Simulation summary

Sn4AuPd in P4/mmm, No. 123; TPSS; DOS within ~0.4 eV of EF 0.477 states/eV per atom